Relaxed structures from a DFT study of an adatom of Si on free-standing monolayer WSi2N4

They can include metastable forms and reference structures, such as a clean host or a free molecule. Learned potentials proposed many of the starting structures, and made any amorphous part.

A slab (N144Si73W36, charge -2, net moment 2 μB), relaxed in HSE06:
253
Lattice="17.3367 0 0 -8.6683 15.014 0 0 0 23" pbc="T T F"
N 15.892 0.841 6.436
N 5.773 13.342 6.436
N 8.674 13.343 6.436
N 1.445 0.834 6.458
N 4.334 0.834 6.459
N 7.224 0.834 6.458
N 10.113 0.834 6.459
N 13.002 0.834 6.458
N 0 3.338 6.456
N 2.889 3.336 6.459
N 5.779 3.336 6.458
N 8.668 3.336 6.458
N 11.558 3.336 6.459
N 14.447 3.338 6.456
N -1.445 5.839 6.457
N 1.445 5.839 6.458
N 4.334 5.839 6.458
N 7.224 5.839 6.458
N 10.113 5.839 6.458
N 13.002 5.839 6.458
N -2.889 8.341 6.458
N 0 8.341 6.458
N 2.89 8.341 6.458
N 5.779 8.342 6.459
N 8.668 8.342 6.459
N 11.558 8.341 6.458
N -4.334 10.843 6.458
N -1.445 10.844 6.458
N 1.444 10.843 6.457
N 4.333 10.843 6.456
N 7.224 10.843 6.458
N 10.114 10.843 6.456
N -5.778 13.345 6.456
N -2.889 13.346 6.458
N 0 13.346 6.458
N 2.888 13.345 6.456
Si 7.224 14.18 6.932
Si -0.003 1.667 6.969
Si 2.886 1.666 6.969
Si 5.777 1.667 6.966
Si 8.67 1.667 6.966
Si 11.561 1.666 6.969
Si 14.45 1.667 6.969
Si -1.445 4.169 6.967
Si 1.443 4.169 6.967
Si 4.333 4.17 6.966
Si 7.224 4.171 6.965
Si 10.115 4.17 6.966
Si 13.004 4.169 6.967
Si -2.889 6.672 6.965
Si 0 6.672 6.965
Si 2.889 6.673 6.965
Si 5.779 6.675 6.966
Si 8.668 6.675 6.966
Si 11.558 6.673 6.965
Si -4.335 9.176 6.965
Si -1.445 9.175 6.965
Si 1.445 9.176 6.965
Si 4.335 9.178 6.967
Si 7.224 9.179 6.969
Si 10.112 9.178 6.967
Si -5.781 11.679 6.967
Si -2.89 11.678 6.965
Si 0.001 11.678 6.965
Si 2.891 11.679 6.967
Si 5.779 11.681 6.969
Si 8.668 11.681 6.969
Si -7.226 14.179 6.969
Si -4.337 14.179 6.967
Si -1.445 14.179 6.965
Si 1.447 14.179 6.967
Si 4.337 14.179 6.969
N 7.224 14.18 8.645
N -0.003 1.67 8.692
N 2.888 1.668 8.695
N 5.778 1.668 8.693
N 8.669 1.668 8.693
N 11.559 1.668 8.695
N 14.451 1.67 8.692
N -1.445 4.171 8.693
N 1.444 4.169 8.693
N 4.334 4.17 8.693
N 7.224 4.171 8.692
N 10.113 4.17 8.693
N 13.004 4.169 8.693
N -2.889 6.673 8.692
N 0 6.673 8.692
N 2.889 6.673 8.692
N 5.779 6.674 8.693
N 8.668 6.674 8.693
N 11.558 6.673 8.692
N -4.334 9.175 8.692
N -1.445 9.175 8.692
N 1.444 9.175 8.692
N 4.335 9.177 8.693
N 7.224 9.177 8.695
N 10.112 9.177 8.693
N -5.779 11.677 8.693
N -2.889 11.677 8.692
N 0 11.677 8.692
N 2.889 11.678 8.693
N 5.776 11.68 8.691
N 8.671 11.68 8.692
N -7.224 14.176 8.692
N -4.336 14.18 8.693
N -1.445 14.18 8.692
N 1.447 14.18 8.693
N 4.335 14.176 8.692
W 2.883 -0.001 9.94
W 5.777 -0.001 9.936
W 8.67 -0.001 9.936
W 11.565 -0.001 9.94
W 1.44 2.497 9.94
W 4.332 2.501 9.937
W 7.224 2.502 9.936
W 10.115 2.501 9.937
W 13.007 2.497 9.94
W 15.892 2.497 9.94
W -2.889 5.003 9.936
W -0.001 5.003 9.937
W 2.888 5.004 9.936
W 5.778 5.005 9.936
W 8.669 5.005 9.936
W 11.559 5.004 9.936
W -4.334 7.507 9.936
W -1.445 7.507 9.936
W 1.445 7.507 9.936
W 4.334 7.509 9.936
W 7.224 7.51 9.937
W 10.113 7.509 9.936
W -5.78 10.011 9.936
W -2.89 10.01 9.936
W 0 10.01 9.936
W 2.891 10.011 9.936
W 5.781 10.016 9.94
W 8.666 10.016 9.94
W -4.336 12.512 9.937
W -1.445 12.512 9.936
W 1.447 12.512 9.936
W 4.339 12.514 9.94
W 7.224 12.543 9.93
W 10.109 12.514 9.94
W 5.806 14.998 9.93
W 8.641 14.998 9.93
N 7.224 14.18 11.092
N -0.012 1.656 11.187
N 2.888 1.667 11.18
N 5.779 1.668 11.177
N 8.668 1.668 11.177
N 11.559 1.667 11.18
N 14.459 1.656 11.187
N -1.445 4.172 11.178
N 1.445 4.171 11.177
N 4.334 4.171 11.177
N 7.224 4.171 11.177
N 10.113 4.171 11.177
N 13.002 4.171 11.177
N -2.889 6.673 11.178
N 0 6.673 11.178
N 2.889 6.673 11.177
N 5.779 6.673 11.177
N 8.669 6.673 11.177
N 11.558 6.673 11.177
N -4.334 9.175 11.178
N -1.445 9.175 11.178
N 1.444 9.175 11.178
N 4.334 9.174 11.177
N 7.224 9.177 11.18
N 10.113 9.174 11.177
N -5.777 11.677 11.178
N -2.889 11.677 11.178
N 0 11.677 11.178
N 2.888 11.677 11.177
N 5.784 11.694 11.187
N 8.663 11.694 11.187
N -7.24 14.176 11.187
N -4.333 14.18 11.177
N -1.445 14.18 11.177
N 1.444 14.18 11.177
N 4.351 14.176 11.187
Si -0.033 1.627 12.928
Si 14.48 1.627 12.928
Si 2.873 1.659 12.915
Si 5.774 1.665 12.91
Si 8.673 1.665 12.91
Si 11.574 1.659 12.915
Si -1.445 4.156 12.915
Si 1.436 4.16 12.911
Si 4.329 4.168 12.91
Si 7.224 4.171 12.909
Si 10.118 4.168 12.91
Si 13.011 4.16 12.911
Si -2.889 6.669 12.911
Si -0.001 6.669 12.911
Si 2.888 6.674 12.91
Si 5.779 6.678 12.91
Si 8.668 6.678 12.91
Si 11.559 6.674 12.91
Si -4.337 9.178 12.911
Si -1.445 9.175 12.911
Si 1.448 9.178 12.911
Si 4.339 9.188 12.911
Si 7.224 9.194 12.914
Si 10.108 9.188 12.911
Si -5.792 11.685 12.915
Si -2.893 11.679 12.911
Si 0.004 11.679 12.911
Si 2.902 11.685 12.915
Si 5.798 11.727 12.928
Si 8.649 11.727 12.928
Si -7.276 14.172 12.928
Si -4.348 14.177 12.911
Si -1.445 14.179 12.91
Si 1.458 14.178 12.911
Si 4.386 14.172 12.928
N 1.439 0.831 13.412
N 4.332 0.834 13.407
N 7.224 0.835 13.407
N 10.115 0.834 13.407
N 13.008 0.831 13.412
N 0 3.33 13.4
N 2.888 3.334 13.407
N 5.778 3.336 13.407
N 8.669 3.336 13.407
N 11.559 3.334 13.407
N 14.447 3.33 13.399
N -1.445 5.836 13.408
N 1.445 5.837 13.407
N 4.335 5.839 13.407
N 7.224 5.839 13.407
N 10.113 5.839 13.407
N 13.002 5.837 13.407
N -2.89 8.341 13.408
N 0.001 8.341 13.408
N 2.892 8.342 13.407
N 5.78 8.343 13.407
N 8.667 8.343 13.407
N 11.556 8.342 13.407
N -4.336 10.845 13.408
N -1.445 10.844 13.408
N 1.447 10.845 13.408
N 4.34 10.847 13.399
N 7.224 10.849 13.412
N 10.107 10.846 13.399
N -5.785 13.35 13.4
N -2.891 13.347 13.407
N 0.002 13.347 13.407
N 2.895 13.35 13.399
N 15.892 0.847 13.509
N 5.768 13.34 13.509
N 8.679 13.339 13.509
Si 7.223 14.18 14.227
Si 7.223 14.178 16.564

A slab (N144Si73W36, charge +2), relaxed in HSE06:
253
Lattice="17.3367 0 0 -8.6683 15.014 0 0 0 23" pbc="T T F"
N 1.444 0.839 7.263
N 4.333 0.838 7.283
N 7.22 0.839 7.295
N 10.107 0.839 7.295
N 12.994 0.838 7.283
N 15.883 0.839 7.263
N -0.005 3.347 7.267
N 2.888 3.342 7.283
N 5.776 3.34 7.296
N 8.664 3.341 7.299
N 11.551 3.34 7.296
N 14.439 3.342 7.283
N -1.451 5.846 7.283
N 1.441 5.846 7.283
N 4.332 5.841 7.295
N 7.22 5.841 7.299
N 10.107 5.841 7.299
N 12.995 5.841 7.295
N -2.895 8.344 7.288
N -0.005 8.345 7.285
N 2.885 8.343 7.288
N 5.776 8.342 7.295
N 8.664 8.342 7.296
N 11.551 8.342 7.295
N -4.336 10.843 7.283
N -1.448 10.846 7.285
N 1.439 10.846 7.285
N 4.327 10.843 7.283
N 7.218 10.842 7.283
N 10.109 10.842 7.283
N -5.777 13.345 7.267
N -2.89 13.348 7.283
N -0.005 13.349 7.288
N 2.88 13.348 7.283
N 5.767 13.345 7.267
N 8.664 13.344 7.263
Si -0.005 1.676 7.726
Si -7.224 14.18 7.726
Si 7.215 14.18 7.726
Si 2.889 1.673 7.751
Si 5.776 1.673 7.772
Si 8.664 1.673 7.776
Si 11.551 1.673 7.772
Si 14.438 1.673 7.751
Si -1.451 4.178 7.752
Si 1.441 4.178 7.752
Si 4.332 4.174 7.772
Si 7.22 4.174 7.778
Si 10.107 4.174 7.778
Si 12.995 4.174 7.772
Si -2.896 6.677 7.767
Si -0.005 6.679 7.761
Si 2.886 6.677 7.767
Si 5.776 6.675 7.776
Si 8.664 6.674 7.778
Si 11.551 6.675 7.776
Si -4.339 9.176 7.767
Si -1.449 9.178 7.765
Si 1.44 9.178 7.765
Si 4.329 9.176 7.767
Si 7.219 9.175 7.772
Si 10.108 9.175 7.772
Si -5.78 11.677 7.752
Si -2.892 11.679 7.761
Si -0.005 11.68 7.765
Si 2.882 11.679 7.761
Si 5.771 11.677 7.752
Si 8.664 11.676 7.75
Si -4.334 14.182 7.752
Si -1.448 14.183 7.767
Si 1.438 14.183 7.767
Si 4.324 14.182 7.752
N -0.005 1.681 9.469
N 2.89 1.674 9.498
N 5.771 1.675 9.515
N 8.664 1.674 9.517
N 11.557 1.675 9.515
N 14.437 1.674 9.498
N -1.453 4.176 9.496
N 1.443 4.176 9.496
N 4.331 4.168 9.515
N 7.218 4.173 9.52
N 10.109 4.173 9.52
N 12.996 4.168 9.515
N -2.896 6.675 9.508
N -0.005 6.676 9.503
N 2.887 6.675 9.508
N 5.777 6.674 9.517
N 8.664 6.676 9.52
N 11.55 6.674 9.517
N -4.341 9.176 9.508
N -1.45 9.178 9.505
N 1.441 9.178 9.505
N 4.331 9.176 9.508
N 7.224 9.179 9.515
N 10.103 9.179 9.515
N -5.783 11.676 9.496
N -2.894 11.68 9.503
N -0.005 11.681 9.505
N 2.884 11.68 9.503
N 5.773 11.676 9.496
N 8.664 11.674 9.498
N -7.219 14.178 9.469
N -4.335 14.184 9.496
N -1.449 14.185 9.508
N 1.439 14.185 9.508
N 4.325 14.184 9.496
N 7.21 14.178 9.469
W 2.89 0.003 10.723
W 5.775 0.003 10.748
W 11.552 0.003 10.748
W 14.437 0.003 10.723
W 17.332 0.003 10.678
W 1.443 2.509 10.723
W 15.884 2.51 10.723
W -0.005 5.009 10.739
W 2.886 5.008 10.748
W 14.442 5.008 10.748
W -1.45 7.51 10.746
W 1.44 7.51 10.746
W -2.894 10.012 10.746
W -0.005 10.012 10.746
W 2.885 10.012 10.746
W 5.774 10.011 10.748
W 11.553 10.011 10.748
W -4.338 12.514 10.739
W -1.449 12.514 10.746
W 1.44 12.514 10.746
W 4.328 12.514 10.739
W 7.217 12.51 10.723
W 10.111 12.51 10.723
W 8.664 0.003 10.752
W 4.325 2.503 10.761
W 7.217 2.505 10.76
W 10.11 2.505 10.76
W 13.002 2.503 10.761
W 5.773 5.006 10.76
W 8.664 5.007 10.762
W 11.554 5.006 10.76
W 4.33 7.51 10.752
W 7.219 7.511 10.76
W 10.108 7.511 10.76
W 12.997 7.51 10.752
W 8.664 10.017 10.761
N -0.005 1.649 11.929
N -7.248 14.194 11.929
N 7.238 14.194 11.929
N 2.846 1.649 12.013
N 14.481 1.649 12.013
N 5.767 1.666 12.001
N 8.664 1.669 12
N 11.56 1.666 12.001
N -1.447 4.167 11.982
N 1.437 4.167 11.982
N 4.321 4.17 12.001
N 7.217 4.172 12.004
N 10.111 4.172 12.004
N 13.006 4.17 12.001
N -2.892 6.675 11.992
N -0.005 6.672 11.986
N 2.883 6.675 11.992
N 5.772 6.677 12
N 8.664 6.678 12.004
N 11.555 6.677 12
N -4.339 9.18 11.992
N -1.45 9.178 11.989
N 1.44 9.178 11.989
N 4.329 9.18 11.992
N 7.217 9.187 12.001
N 10.11 9.187 12.001
N -5.788 11.686 11.982
N -2.897 11.682 11.986
N -0.005 11.681 11.989
N 2.888 11.682 11.986
N 5.779 11.686 11.982
N 8.664 11.725 12.013
N -4.346 14.184 11.982
N -1.451 14.182 11.992
N 1.442 14.182 11.992
N 4.337 14.184 11.982
Si -0.005 1.73 13.592
Si -7.178 14.154 13.592
Si 7.168 14.153 13.591
Si 2.913 1.687 13.737
Si 5.782 1.674 13.734
Si 8.663 1.672 13.735
Si 11.545 1.674 13.734
Si 14.414 1.688 13.737
Si -1.457 4.19 13.71
Si 1.447 4.19 13.71
Si 4.335 4.179 13.734
Si 7.22 4.174 13.739
Si 10.106 4.174 13.739
Si 12.991 4.179 13.734
Si -2.896 6.68 13.726
Si -0.005 6.682 13.72
Si 2.886 6.68 13.726
Si 5.775 6.675 13.735
Si 8.663 6.674 13.739
Si 11.552 6.675 13.735
Si -4.336 9.175 13.726
Si -1.449 9.179 13.724
Si 1.439 9.179 13.724
Si 4.327 9.175 13.726
Si 7.217 9.17 13.734
Si 10.11 9.17 13.734
Si 8.663 11.648 13.737
Si -5.773 11.666 13.709
Si -2.889 11.677 13.72
Si -0.005 11.679 13.724
Si 2.88 11.678 13.72
Si 5.764 11.666 13.709
Si -4.321 14.181 13.709
Si -1.445 14.182 13.726
Si 1.436 14.182 13.726
Si 4.311 14.181 13.709
N 4.32 0.83 14.228
N 7.217 0.834 14.221
N 10.11 0.834 14.221
N 13.007 0.83 14.229
N -0.005 3.328 14.192
N 2.874 3.335 14.228
N 5.77 3.337 14.225
N 8.663 3.338 14.225
N 11.557 3.337 14.225
N 14.453 3.335 14.228
N -1.448 5.84 14.211
N 1.438 5.84 14.211
N 4.326 5.841 14.221
N 7.217 5.842 14.225
N 10.109 5.842 14.225
N 13.001 5.841 14.221
N -2.893 8.345 14.214
N -0.005 8.344 14.21
N 2.883 8.345 14.214
N 5.773 8.347 14.221
N 8.663 8.348 14.225
N 11.554 8.347 14.221
N -4.339 10.849 14.211
N -1.45 10.846 14.21
N 1.44 10.847 14.21
N 4.33 10.849 14.211
N 7.217 10.858 14.228
N 10.11 10.858 14.228
N -2.896 13.348 14.211
N -0.005 13.347 14.214
N 2.887 13.348 14.211
N -5.794 13.354 14.192
N 5.784 13.354 14.192
N 1.352 0.786 14.269
N 15.976 0.786 14.27
N 8.664 13.451 14.269
Si 17.331 0.003 15.737

A slab (N144Si73W36, charge +1, net moment 1 μB), relaxed in HSE06:
253
Lattice="17.3367 0 0 -8.6683 15.014 0 0 0 23" pbc="T T F"
N 1.446 0.833 7.031
N 4.335 0.833 7.035
N 7.224 0.834 7.036
N 10.112 0.833 7.035
N 13.001 0.833 7.031
N 15.892 0.833 7.03
N 0.001 3.337 7.031
N 2.89 3.336 7.035
N 5.779 3.336 7.037
N 8.668 3.336 7.037
N 11.557 3.336 7.035
N 14.446 3.337 7.031
N -1.445 5.839 7.033
N 1.445 5.838 7.036
N 4.335 5.838 7.038
N 7.224 5.838 7.038
N 10.112 5.838 7.038
N 13.002 5.838 7.036
N -2.89 8.341 7.036
N 0 8.341 7.036
N 2.89 8.34 7.038
N 5.779 8.34 7.038
N 8.668 8.34 7.038
N 11.557 8.34 7.038
N -4.334 10.842 7.036
N -1.445 10.842 7.035
N 1.445 10.842 7.036
N 4.335 10.842 7.038
N 7.224 10.842 7.037
N 10.113 10.842 7.037
N -5.778 13.344 7.033
N -2.889 13.345 7.035
N 0 13.345 7.035
N 2.888 13.344 7.033
N 5.778 13.344 7.033
N 8.669 13.344 7.033
Si 0.001 1.668 7.511
Si 2.891 1.668 7.518
Si 5.78 1.668 7.522
Si 8.668 1.668 7.522
Si 11.556 1.668 7.518
Si 14.446 1.668 7.511
Si -1.445 4.171 7.513
Si 1.446 4.171 7.519
Si 4.335 4.17 7.523
Si 7.224 4.17 7.524
Si 10.112 4.17 7.523
Si 13.001 4.171 7.519
Si -2.89 6.673 7.52
Si 0 6.673 7.52
Si 2.89 6.672 7.523
Si 5.779 6.672 7.524
Si 8.668 6.672 7.524
Si 11.557 6.672 7.523
Si -4.334 9.174 7.522
Si -1.445 9.175 7.521
Si 1.445 9.174 7.522
Si 4.335 9.174 7.524
Si 7.224 9.174 7.524
Si 10.113 9.174 7.524
Si -5.778 11.676 7.521
Si -2.889 11.676 7.521
Si 0 11.676 7.521
Si 2.889 11.676 7.521
Si 5.779 11.676 7.521
Si 8.668 11.676 7.521
Si -7.222 14.178 7.514
Si -4.333 14.179 7.52
Si -1.445 14.179 7.521
Si 1.444 14.179 7.52
Si 4.333 14.178 7.515
Si 7.224 14.178 7.513
N 0.002 1.668 9.25
N 2.889 1.669 9.257
N 5.779 1.668 9.259
N 8.668 1.668 9.259
N 11.558 1.669 9.257
N 14.445 1.668 9.25
N -1.445 4.171 9.252
N 1.446 4.168 9.258
N 4.334 4.17 9.261
N 7.224 4.171 9.261
N 10.113 4.17 9.26
N 13.001 4.168 9.258
N -2.89 6.672 9.258
N 0.001 6.672 9.258
N 2.89 6.671 9.261
N 5.779 6.673 9.262
N 8.668 6.673 9.262
N 11.557 6.671 9.261
N -4.335 9.174 9.259
N -1.445 9.174 9.258
N 1.445 9.174 9.259
N 4.335 9.175 9.262
N 7.224 9.176 9.262
N 10.112 9.175 9.261
N -5.779 11.676 9.258
N -2.89 11.676 9.258
N 0 11.676 9.258
N 2.89 11.676 9.258
N 5.782 11.677 9.26
N 8.666 11.677 9.26
N -7.222 14.178 9.253
N -4.334 14.179 9.257
N -1.445 14.179 9.258
N 1.445 14.179 9.258
N 4.333 14.178 9.253
N 7.224 14.177 9.253
W 2.891 -0.001 10.497
W 5.779 -0.001 10.5
W 8.668 -0.001 10.5
W 11.556 -0.001 10.497
W 14.444 -0.001 10.487
W -1.445 2.504 10.485
W 1.446 2.502 10.498
W 4.335 2.502 10.501
W 7.224 2.502 10.501
W 10.112 2.502 10.5
W 13.001 2.502 10.498
W -2.89 5.004 10.497
W 0.001 5.004 10.497
W 2.889 5.004 10.503
W 5.779 5.004 10.503
W 8.668 5.004 10.503
W 11.558 5.004 10.502
W -4.334 7.506 10.501
W -1.445 7.506 10.499
W 1.445 7.506 10.501
W 4.334 7.506 10.503
W 7.224 7.507 10.504
W 10.113 7.506 10.503
W -5.779 10.008 10.501
W -2.889 10.008 10.5
W 0 10.008 10.5
W 2.889 10.008 10.501
W 5.779 10.009 10.504
W 8.668 10.009 10.503
W -7.223 12.51 10.498
W -4.334 12.511 10.499
W -1.445 12.511 10.5
W 1.444 12.511 10.499
W 4.334 12.51 10.498
W 7.224 12.512 10.502
W -8.665 15.012 10.487
N -0.018 1.658 11.734
N 2.889 1.666 11.742
N 5.779 1.667 11.743
N 8.669 1.667 11.743
N 11.559 1.666 11.742
N 14.465 1.658 11.735
N -1.444 4.164 11.735
N 1.439 4.167 11.746
N 4.333 4.169 11.745
N 7.224 4.17 11.745
N 10.114 4.169 11.745
N 13.007 4.167 11.745
N -2.889 6.67 11.742
N -0.001 6.67 11.742
N 2.888 6.671 11.745
N 5.779 6.672 11.746
N 8.669 6.672 11.746
N 11.559 6.671 11.745
N -4.334 9.174 11.743
N -1.445 9.173 11.742
N 1.444 9.174 11.743
N 4.334 9.175 11.745
N 7.224 9.176 11.747
N 10.113 9.175 11.745
N -5.78 11.677 11.742
N -2.89 11.677 11.742
N 0 11.677 11.742
N 2.89 11.677 11.742
N 5.778 11.682 11.746
N 8.669 11.681 11.746
N -7.227 14.18 11.737
N -4.335 14.179 11.741
N -1.445 14.179 11.742
N 1.446 14.179 11.741
N 4.338 14.18 11.737
N 7.224 14.207 11.741
Si 0.059 1.689 13.431
Si 14.388 1.691 13.433
Si 7.224 14.123 13.439
Si 2.908 1.67 13.473
Si 5.783 1.668 13.477
Si 8.664 1.668 13.477
Si 11.54 1.67 13.473
Si -1.445 4.18 13.458
Si 1.456 4.179 13.477
Si 4.339 4.172 13.478
Si 7.224 4.171 13.479
Si 10.108 4.172 13.478
Si 12.99 4.18 13.476
Si -2.891 6.675 13.474
Si 0.001 6.675 13.474
Si 2.892 6.674 13.479
Si 5.78 6.672 13.48
Si 8.667 6.672 13.48
Si 11.555 6.674 13.478
Si -4.333 9.174 13.477
Si -1.445 9.175 13.476
Si 1.444 9.174 13.477
Si 4.333 9.171 13.479
Si 7.224 9.17 13.48
Si 10.114 9.171 13.479
Si -5.775 11.673 13.475
Si -2.888 11.675 13.476
Si -0.001 11.675 13.476
Si 2.886 11.673 13.475
Si 5.775 11.664 13.477
Si 8.673 11.663 13.477
Si -7.212 14.173 13.463
Si -4.329 14.177 13.474
Si -1.445 14.178 13.476
Si 1.44 14.177 13.475
Si 4.323 14.173 13.463
N 1.452 0.831 13.961
N 4.338 0.831 13.969
N 7.224 0.832 13.968
N 10.109 0.831 13.969
N 12.996 0.831 13.962
N -0.004 3.328 13.975
N 2.89 3.334 13.97
N 5.779 3.335 13.969
N 8.668 3.335 13.969
N 11.557 3.335 13.97
N 14.45 3.331 13.972
N -1.445 5.834 13.966
N 1.444 5.838 13.971
N 4.334 5.838 13.97
N 7.224 5.838 13.97
N 10.113 5.838 13.97
N 13.003 5.839 13.971
N -2.889 8.339 13.967
N -0.001 8.339 13.967
N 2.888 8.34 13.969
N 5.778 8.341 13.971
N 8.669 8.341 13.971
N 11.559 8.34 13.969
N -4.333 10.842 13.967
N -1.445 10.841 13.967
N 1.444 10.842 13.967
N 4.332 10.842 13.971
N 7.224 10.844 13.973
N 10.115 10.842 13.971
N -5.778 13.344 13.966
N -2.889 13.343 13.967
N 0 13.343 13.967
N 2.89 13.344 13.966
N 5.78 13.349 13.974
N 8.668 13.348 13.973
N 15.892 0.845 14.054
Si 15.891 1.093 15.97

A slab (N144Si73W36, charge +1, net moment 1 μB), relaxed in HSE06:
253
Lattice="17.3367 0 0 -8.6683 15.014 0 0 0 23" pbc="T T F"
N 1.44 0.831 7.03
N 4.331 0.831 7.032
N 7.219 0.832 7.037
N 10.108 0.832 7.037
N 12.997 0.832 7.036
N 15.886 0.831 7.031
N -0.005 3.335 7.03
N 2.885 3.334 7.032
N 5.775 3.334 7.037
N 8.663 3.334 7.038
N 11.552 3.334 7.037
N 14.442 3.334 7.035
N -1.45 5.836 7.035
N 1.44 5.837 7.033
N 4.33 5.836 7.037
N 7.219 5.836 7.038
N 10.108 5.836 7.038
N 12.997 5.836 7.037
N -2.894 8.338 7.035
N -0.005 8.339 7.035
N 2.885 8.338 7.035
N 5.775 8.338 7.037
N 8.664 8.338 7.037
N 11.553 8.338 7.037
N -4.339 10.84 7.035
N -1.449 10.84 7.035
N 1.44 10.841 7.035
N 4.329 10.84 7.035
N 7.219 10.84 7.036
N 10.108 10.84 7.035
N -5.783 13.342 7.03
N -2.893 13.342 7.033
N -0.004 13.343 7.035
N 2.884 13.343 7.035
N 5.773 13.342 7.033
N 8.663 13.342 7.031
Si -0.006 1.666 7.511
Si 2.886 1.666 7.513
Si 5.775 1.666 7.521
Si 8.664 1.666 7.524
Si 11.552 1.666 7.523
Si 14.441 1.666 7.519
Si -1.451 4.169 7.518
Si 1.44 4.17 7.514
Si 4.33 4.168 7.521
Si 7.219 4.168 7.524
Si 10.108 4.168 7.524
Si 12.997 4.168 7.522
Si -2.895 6.67 7.522
Si -0.005 6.671 7.519
Si 2.885 6.671 7.52
Si 5.775 6.67 7.523
Si 8.664 6.67 7.524
Si 11.552 6.67 7.523
Si -4.339 9.171 7.521
Si -1.449 9.172 7.521
Si 1.44 9.173 7.521
Si 4.33 9.172 7.522
Si 7.219 9.171 7.523
Si 10.108 9.171 7.522
Si -5.783 11.673 7.518
Si -2.893 11.674 7.519
Si -0.004 11.675 7.521
Si 2.885 11.675 7.521
Si 5.773 11.674 7.52
Si 8.663 11.673 7.519
Si -7.228 14.176 7.511
Si -4.337 14.176 7.514
Si -1.448 14.177 7.52
Si 1.44 14.177 7.522
Si 4.328 14.177 7.52
Si 7.217 14.176 7.513
N -0.006 1.667 9.25
N 2.886 1.666 9.253
N 5.772 1.667 9.26
N 8.663 1.666 9.261
N 11.554 1.666 9.261
N 14.443 1.667 9.258
N -1.451 4.167 9.257
N 1.44 4.169 9.253
N 4.33 4.165 9.26
N 7.218 4.167 9.262
N 10.108 4.168 9.261
N 12.998 4.167 9.26
N -2.895 6.67 9.259
N -0.005 6.67 9.257
N 2.885 6.67 9.258
N 5.775 6.669 9.261
N 8.663 6.67 9.261
N 11.552 6.669 9.261
N -4.34 9.172 9.259
N -1.45 9.172 9.258
N 1.44 9.172 9.258
N 4.33 9.172 9.259
N 7.22 9.172 9.261
N 10.108 9.172 9.26
N -5.785 11.674 9.257
N -2.894 11.675 9.257
N -0.005 11.675 9.258
N 2.885 11.675 9.258
N 5.775 11.675 9.258
N 8.665 11.674 9.258
N -7.228 14.175 9.25
N -4.337 14.177 9.253
N -1.449 14.178 9.258
N 1.44 14.178 9.259
N 4.33 14.178 9.258
N 7.218 14.176 9.252
W 1.439 2.502 10.487
W 4.329 2.499 10.502
W 7.218 2.499 10.503
W 10.108 2.5 10.503
W 12.998 2.499 10.502
W 15.886 2.5 10.497
W -0.005 5.003 10.497
W 2.885 5.003 10.498
W 5.774 5.001 10.503
W 8.663 5.002 10.503
W 11.553 5.002 10.502
W 14.442 5.002 10.5
W -1.45 7.504 10.499
W 1.44 7.505 10.499
W 4.33 7.504 10.501
W 7.219 7.504 10.503
W 10.108 7.504 10.502
W 12.997 7.504 10.501
W -2.894 10.006 10.499
W -0.005 10.007 10.499
W 2.885 10.007 10.5
W 5.774 10.006 10.501
W 8.664 10.007 10.502
W 11.553 10.005 10.5
W -4.338 12.508 10.497
W -1.449 12.509 10.499
W 1.44 12.509 10.5
W 4.33 12.509 10.499
W 7.219 12.508 10.497
W 10.109 12.507 10.497
W -5.782 15.009 10.487
W -2.893 15.011 10.498
W -0.004 15.011 10.501
W 2.885 15.011 10.501
W 5.774 15.012 10.497
W 8.662 15.01 10.485
N 0.012 1.655 11.734
N 2.861 1.652 11.741
N 5.77 1.662 11.746
N 8.663 1.665 11.745
N 11.554 1.665 11.745
N 14.448 1.662 11.746
N -1.448 4.167 11.742
N 1.441 4.164 11.737
N 4.325 4.166 11.746
N 7.217 4.167 11.746
N 10.108 4.167 11.745
N 12.999 4.167 11.745
N -2.894 6.67 11.743
N -0.004 6.669 11.741
N 2.884 6.669 11.742
N 5.773 6.67 11.745
N 8.663 6.67 11.745
N 11.553 6.67 11.744
N -4.339 9.173 11.743
N -1.449 9.172 11.742
N 1.44 9.172 11.741
N 4.33 9.173 11.743
N 7.219 9.174 11.745
N 10.109 9.173 11.744
N -5.783 11.676 11.741
N -2.895 11.675 11.741
N -0.005 11.675 11.741
N 2.886 11.675 11.742
N 5.776 11.676 11.742
N 8.664 11.68 11.745
N -7.229 14.196 11.735
N -4.341 14.18 11.737
N -1.45 14.177 11.742
N 1.441 14.177 11.743
N 4.332 14.178 11.742
N 7.224 14.18 11.735
Si -0.054 1.705 13.431
Si 2.932 1.693 13.439
Si -7.219 14.114 13.433
Si 5.787 1.668 13.477
Si 8.667 1.666 13.479
Si 11.55 1.666 13.478
Si 14.428 1.671 13.477
Si -1.461 4.182 13.473
Si 1.439 4.181 13.463
Si 4.339 4.178 13.477
Si 7.223 4.17 13.48
Si 10.108 4.168 13.48
Si 12.993 4.171 13.478
Si -2.897 6.674 13.477
Si -0.006 6.675 13.474
Si 2.886 6.675 13.475
Si 5.776 6.672 13.479
Si 8.664 6.669 13.48
Si 11.552 6.669 13.479
Si -4.337 9.168 13.477
Si -1.448 9.173 13.476
Si 1.441 9.174 13.476
Si 4.33 9.173 13.477
Si 7.218 9.169 13.478
Si 10.109 9.167 13.478
Si -5.777 11.657 13.472
Si -2.89 11.671 13.474
Si -0.003 11.674 13.476
Si 2.885 11.675 13.476
Si 5.772 11.672 13.475
Si 8.661 11.659 13.477
Si -4.328 14.17 13.463
Si -1.444 14.176 13.475
Si 1.441 14.177 13.477
Si 4.326 14.177 13.475
Si 7.211 14.172 13.458
N 4.325 0.83 13.974
N 7.22 0.83 13.971
N 10.109 0.83 13.969
N 12.998 0.83 13.971
N 15.894 0.832 13.973
N -0.006 3.34 13.962
N 2.882 3.331 13.973
N 5.773 3.333 13.973
N 8.664 3.333 13.971
N 11.553 3.333 13.97
N 14.443 3.335 13.971
N -1.45 5.84 13.969
N 1.441 5.836 13.966
N 4.329 5.838 13.971
N 7.218 5.836 13.971
N 10.108 5.836 13.97
N 12.998 5.837 13.969
N -2.893 8.339 13.968
N -0.004 8.339 13.967
N 2.885 8.339 13.967
N 5.774 8.339 13.969
N 8.663 8.338 13.97
N 11.554 8.338 13.969
N -4.335 10.838 13.968
N -1.448 10.841 13.967
N 1.441 10.841 13.966
N 4.33 10.842 13.967
N 7.218 10.841 13.971
N 10.11 10.84 13.97
N -5.778 13.338 13.961
N -2.894 13.343 13.966
N -0.004 13.342 13.967
N 2.886 13.343 13.967
N 5.778 13.345 13.966
N 8.667 13.349 13.973
N 1.428 0.825 14.053
Si 1.201 0.699 15.97
